NaAlGeSe4 [I222] | r2SCAN+rVV10 | wavenumber of the softest optical phonon: 39 1/cm | highest phonon frequency at Γ with the non-analytical term correction: 425 1/cm | frequency of Na vibrating in phase with its periodic images: 98 1/cm
HgAlF₄ [P1̄] | HSE06 | theoretical Eg: 4.4 eV
PbO [P4/nmm] | r2SCAN | electron effective mass m*: 0.51 m₀
Ir₂B [P6₃/mmc] | r2SCAN, for the best-conducting or the mean polarisation | lowest plasmon resonance energy (max-conductivity or avg. polarization): 14.98 eV